Calculated properties

crystal, case, functional, remark, result
amorphous Al2O3 with 7.2 OH groups/nm², "O atom (in CH2O; bonded to C, and to Al of the surface) of reacted HCHO (turned into CH3O2 (with OH from the slab, on Al)), coverage 0.90 per nm²", PBEsol ΔSCF on r²SCAN+rVV10 geometries, "not checked against measurements; one small patch, and a learned potential made the glass; the surface is metastable, as it has a lower form; other products may be lower", core-level O 1s binding-energy shift (relative to O bonded to C in gaseous HCHO) -3.23 eV
Al2O3/As-terminated GaAs(001), O atom (bonded to 3 Al at 1.72 to 1.86 Å; 5.9 Å into the amorphous Al2O3 from the interface) in a stack, HSE06 ΔSCF, atoms' shifts narrowly missed their lab check; one small model of the interface, core-level O 1s binding-energy shift (relative to the mean line inside the amorphous Al2O3) -0.02 eV